Calculated properties

With r²SCAN+rVV10, we obtain for polar orthorhombic (space group No. 29) Hf₀.₅Zr₀.₅O₂ co-substituted with Y (6.25% of cation sites) and Ti (3.12% of cation sites) plus compensating O-site vacancies (1.56% of O sites) (stress-free, one quasi-random Zr15Hf14Y2TiO63 cell, single domain, axis 1 the long one and 3 along the polarization as counted from fluorite) (remark: not checked against measurements) a d33 of -1.8 pm/V, a d31 of -2.3 pm/V, a d32 of -2.3 pm/V, a d15 of -2.0 pm/V, a d24 of 8.9 pm/V and a thin-film piezoelectric coefficient d33,f along c, substrate-clamped of -3.24 pm/V.
Calculations on the gas-phase dissociative ionization e⁻ + AsH2(iPr) → AsH2 + iPr⁺ + 2 e⁻ with B2GP-PLYP-D3(BJ)//ωB97X-D3(BJ) (remark: not checked against measurements) yield a thermodynamic threshold (T = 0 K) of 9.75 eV.
With r²SCAN, we obtain for interstitial O in amorphous InGaZnO4 (cooled at 3 K/ps) (charge -1, with O bonded to In at 2.13 Å, In at 2.17 Å, In at 2.34 Å) (remark: a learned potential made the glass) a Bader charge of that O of -0.99 e.
With r²SCAN+rVV10//rev-vdW-DF2, we obtain for Al(C₂H₅)I* decomposition to AlI* + C₂H₅* on an Al-terminated γ-TiAl(110) slab (remark: the same calculation in rev-vdW-DF2 missed its lab check; the slab's lower magnetic state isn't used) an ETS − EIS, with the adsorbed reactant as initial state of 0.38 eV.
With ωB97M-V//ωB97X-D3(BJ), we obtain for the gas-phase dissociative electron attachment e⁻ + Si(SiH3)F2 → Si(SiH3)F⁻ + F (remark: not checked against measurements) a thermodynamic threshold (T = 0 K) of 4.06 eV.
With r²SCAN-D4//ωB97X-D3(BJ), we obtain for the gas-phase dissociative ionization e⁻ + ZnMe2(py) → ZnMe(py)⁺ + CH3 + 2 e⁻ (py: pyridine) (remark: not checked against measurements) a thermodynamic threshold (T = 0 K) of 7.57 eV.
With r²SCAN+rVV10, we obtain for CH₃F adsorbate on the clean (110) surface of molybdenum (coverage 0.89 per nm², intact) a total Bader charge summed over the adsorbate atoms, net of nuclear charge of -0.05 e and a ΔWF on adsorption of -0.67 eV.
With ωB97M-V//ωB97X-D3(BJ), we obtain for the gas-phase reaction GeO(OH)₂⁻ → Ge(OH)₂⁻ + O (remark: not checked against measurements) a 0 K dissociation energy of 4.77 eV.
With r²SCAN on HSE06 geometries, we obtain for oxygen on the nitrogen site neighboring an aluminum-site vacancy in 2H-AlN (charge +1, spin 3/2, about Cs symmetry, nucleus: N with 3 Al at 1.88 to 1.90 Å, with the most spin, mean of 3 alike) (remark: a state with opposed spins is lower; the ground state is unsure; in a test radical the isotropic part was over 25% off the all-electron value) a ¹⁴N Fermi contact hyperfine constant of 16.4 MHz and an axial part b of the ¹⁴N hyperfine interaction (A∥ = a_iso + 2b) of 12.5 MHz.
With PBEsol on r²SCAN+rVV10 geometries, we obtain for aluminum- and fluorine-doped TiO₂ anatase (1 Al in place of titanium and 1 F in place of oxygen in 8 formula units) (lowest arrangement found, stress-free, space group Cm, the ideal anatase cell's axes a ≤ b) (remark: this method missed its lab check) an electronic dielectric constant along a of 6.06, a high-frequency dielectric constant along b of 6.26 and an optical dielectric constant along the c axis of 5.59.
With TASK, we obtain for near-interface V_O in a HfO₂/SiO₂/Si(110) heterostructure (1.5 Å into the amorphous HfO2 from interface 2, the first interface of SiO2 with HfO2, at a site bonded to 3 Hf) (remark: one site in one model; shallow levels aren't counted; a lower structure may be missing) a stable charge state at the Si VBM of 2 e and a thermodynamically stable charge state for EF at the Si CBM of 0.00 e.
With harmonic transition-state theory on rev-vdW-DF2, we obtain for the reaction OH* → H* + O* on Al/Ir-terminated IrAl(110) (remark: this method missed its lab check on barriers) a decadic logarithm of the forward rate coefficient in s⁻¹ at 200 °C of 5.2, a decadic logarithm of the forward rate coefficient in s⁻¹ at 300 °C of 6.5, a decadic logarithm of the forward rate coefficient in s⁻¹ at 400 °C of 7.4 and a base-10 logarithm of the per-site reverse rate constant in s⁻¹ at 300 °C and unit coverages of 1.8.
Calculations on a free-standing 3.05 nm thick (110) film of Ag [Fm3̄m] (21 atomic layers) with RPBE on rescaled r²SCAN geometries yield a density of states at the Fermi level of 0.293 states/(eV atom).
With r²SCAN, we obtain for P63mc ZnO containing 2.6×10²¹ cm⁻³ of Si_Zn substitutional defects (6.25% of Zn sites) (periodic array of neutral dopants, at the undoped r2SCAN lattice, no spin-orbit coupling) (remark: not checked against measurements) a calculated undoped host band gap of 1.232 eV.
Calculations on a neutral Si atom on Ga's site in bare GaAs(001)-c(4×4) (β structure) (1.28 nm² cell) with r²SCAN+rVV10 (remark: this method missed its lab check) yield a segregation energy from the ninth atomic layer to the third atomic layer (negative if favourable) of -0.82 eV, a segregation energy from the ninth atomic layer to the fifth atomic layer (negative if favourable) of -0.32 eV and a segregation energy from the ninth atomic layer to the seventh atomic layer (negative if favourable) of -0.17 eV.
Calculations on lone Fe atom on a substrate-free pristine 1T-HfSe₂ single layer with r²SCAN+rVV10 (remark: this method missed its lab check) yield an E_ads at the most favorable site, referenced to the isolated atom, positive for binding of 3.36 eV, a ΔETS for atom permeation, referenced to the gas-phase atom of -1.14 eV, an E_f at the lowest-energy site (μ_Fe = bulk Fe) of 1.53 eV and a relative energy of the pass-through transition state (zero: Fe atom in its bulk) of 3.74 eV.
With r²SCAN, we obtain for wurtzite-type GaN ((0001) film at -3% biaxial strain, lowest unconstrained path found for polarization reversal in 48 formula units) (remark: not checked against measurements) a ΔEsw (switching barrier) of 140.0 meV per formula unit.
With LAK on r²SCAN geometries, we obtain for an O atom (bonded to 2 In, 1 Ga and 1 Zn; 2.44 Å from the defect) at interstitial H (charge -1; as H on metal; nearest metals Zn at 1.8 Å, In at 2.0 Å, In at 2.1 Å, Zn at 3.2 Å and In at 3.3 Å) in amorphous InGaZnO_x (In/Ga/Zn molar ratio 10/1/1) (remark: such values missed their lab check; a learned potential made the glass; usually not the lowest form at this charge; the sign means little, as η is near 1) a C_Q(¹⁷O) of -2.22 MHz.
With ωB97M-V//r²SCAN+rVV10, we obtain for the reaction B(CH3)3(g) → B(CH3)2* + CH3* (dissociative adsorption) at two neighbouring top atoms (bare Si and bare Si) on 4H-SiC(0001) with all other sites capped by H (0.98 nm² cell) (remark: r2SCAN+rVV10 missed its lab check on barriers; a spin crossing wasn't calculated) a surface reaction barrier from the adsorbed reactant, E_act of 0.08 eV, a barrier for the reverse reaction of 2.06 eV and a ΔE‡_overall, largest rise from any state to a subsequent one of 0.08 eV.
Calculations on SiHCl₃ on Co(0001) with rev-vdW-DF2 (remark: some starts fell apart, so it may be short-lived) yield a ΔZPE_ads of 0.01 eV, a q_Bader(ads) of -0.04 e, an adsorption-induced work function change at a coverage of one adsorbate per 0.85 nm² of -0.76 eV and an upper end of the adsorbate's harmonic vibrational spectrum of 2230 cm⁻¹.
With r²SCAN+rVV10, we obtain for a surface C atom (bonded to 3 H, and to C of the adsorbate; 0.3 Å below the adsorbate-free surface's top heavy atom) beside reacted benzaldehyde (turned into C8H9O (with CH3 from the slab, on Si)) on (101)-oriented α-cristobalite SiO₂ with surface concentrations of 2.4 × 10¹⁴ OSi(CH3)3/cm² and 2.4 × 10¹⁴ OH/cm² (coverage 0.61 per nm²) (remark: one of several forms of this termination; other products may be lower) a C–H bond length of 1.09 Å and a distance from C to the bonded C atom of the adsorbate of 1.53 Å.
With rev-vdW-DF2//r²SCAN+rVV10, we obtain for the reaction SnH4(g) → SnH3* + H* (dissociative adsorption; SnH3 goes to the Ge atom and H to the Si atom) at the two atoms of one dimer (bare Si and bare Ge) on otherwise H-terminated Si(001)-(2×1) (2.36 nm² cell) (remark: not checked against measurements) an E_ads before reaction (negative = bound) of -0.57 eV and an E(product) − E(separated reactants) of -2.22 eV.
With PBEsol ΔSCF on HSE06 geometries, we obtain for an O atom (bonded to 1 Al at 1.90 Å and 2 In at 2.00 to 2.10 Å; 2.8 Å from the defect's centre; 0.6 Å into the amorphous In3GaZn2O8 from the interface) at an O vacancy with added F (charge +1; 2.6 Å into the amorphous In3GaZn2O8 from the interface) in a stack of amorphous Al₂O₃ film on amorphous In₃GaZn₂O₈ (remark: atoms' shifts narrowly missed their lab check; one small model of the interface) an O 1s core-level shift relative to the same atom in the defect-free structure of 0.62 eV, an O 1s initial-state shift referenced to the same atom without the defect of 0.64 eV and a final-state (screening) contribution to the O 1s binding energy shift relative to the same atom in the defect-free structure of -0.02 eV.
Calculations on GaMe3 adsorbed on hydroxylated monoclinic ZrO2(-111), with 4.5 bridging OH per nm² (coverage 0.75 per nm², intact) with ωB97M-V//r²SCAN+rVV10 (remark: not checked against measurements; a bond of the surface opens) yield an adsorption energy (negative if bound) of -1.37 eV.
Calculations on YCu₂Si₂ [I4/mmm] (r2SCAN structure) with HSE06 + Boltzmann transport with a constant mean free path (remark: the same calculation in r2SCAN missed its lab check) yield an apparent charge-carrier density from the modulus of the mean Hall constant at 295 K of 1.84 ×10²² cm⁻³ and a Hall mobility μH at 295 K per nanometer of mean free path of 2.06 cm2/V·s.
Calculations on MoO2Cl2 adsorbed on a full inhibitor layer of bis(dimethylamino)dimethylsilane (bound by SiMe2(NMe2)2 + H* → SiC4H12N* + C2H7N; 1.8 per nm²) on amorphous Al₂O₃ with 7.2×10¹⁴ OH/cm² (1.11 nm² cell) with transition-state theory on optB88-vdW//r²SCAN+rVV10 (remark: not checked against measurements; one patch of a glass that a learned potential made; the slab has a lower form; with estimated vibrations) yield an Arrhenius activation energy Ea,des for desorption of the intact molecule, T = 400 °C of 1.44 eV, a log10[k_des,mol (s⁻¹)] at 250 °C of 3.9, a log10[k_des,mol (s⁻¹)] at 400 °C of 7.0 and a log10[k_des,mol (s⁻¹)] at 550 °C of 9.0.
With r²SCAN, we obtain for an In atom (bonded to 6 O; 2.85 Å from the defect) at an O vacancy (charge +2; the missing O was bonded to 2 In and 2 Zn; nearest metals In at 1.8 Å, Zn at 2.2 Å, Zn at 2.5 Å, In at 2.9 Å and Zn at 3.2 Å) in amorphous In-Zn-O with In:Zn = 1:5 (remark: such values missed their lab check, which had only other elements; a learned potential made the glass) a ¹¹⁵In NQCC (C_Q) of 181 MHz and an EFG tensor asymmetry of 0.10.
Calculations on the reaction SiH4* → SiH3* + H* on Si-terminated PtSi(011) (axes b < a < c) with harmonic transition-state theory on RPBE//rev-vdW-DF2 (remark: the reactant is unbound in this method, so this means little) yield a decadic logarithm of the forward rate coefficient in s⁻¹ at 200 °C of 6.3, a decadic logarithm of the forward rate coefficient in s⁻¹ at 300 °C of 7.2 and a decadic logarithm of the forward rate coefficient in s⁻¹ at 400 °C of 7.8.
Calculations on gaseous Ir(SiH3)(CO)3 (name: tricarbonyl(silyl)iridium) with ωB97M-V//ωB97X-D3(BJ) yield a proportion of Ir 5d character in the vertically ionised molecular orbital of 80 %, a proportion of Ir 6s character in the vertically ionised molecular orbital of 16 % and an RMS radius of the orbital vacated by vertical ionization of 1.2 Å.
Calculations on the gas-phase reaction Mo(NEt2)4 → MoH(NEt2)3 + EtN=CHMe with PBE0-D3(BJ) yield an absolute wavenumber of the transition state's imaginary normal mode of 609 cm⁻¹, a C-H distance of the breaking bond at the TS of 1.691 Å, a Mo-N distance of the breaking bond at the TS of 1.956 Å and a r‡(Mo···H), forming of 1.717 Å.
Calculations on the gas-phase ion-pair dissociation e⁻ + TiH₂F₂ → TiHF₂⁺ + H⁻ + e⁻ with B2GP-PLYP-D3(BJ)//ωB97X-D3(BJ) (remark: not checked against measurements) yield a thermodynamic threshold (T = 0 K) of 10.80 eV.
Calculations on N on S's site in free-standing monolayer PdS2 (pentagonal) with rev-vdW-DF2 (remark: not checked against measurements) yield an E_form (neutral) relative to the isolated N₂ molecule and α-S of 2.01 eV.